DD-PBE0 on HSE06 geometries run on Si2N2O [Cmc21], Fe on Si's site, charge +1, spin 3/2, about C1 symmetry, nucleus: N with 2 Si at 1.74 to 1.76 Å and 1 Fe at 1.80 Å, 1.8 Å from the atom with the most spin (remark: the ground state is unsure; the sign means little, as η is near 1) finished: ¹⁴N NQCC = 2.89 MHz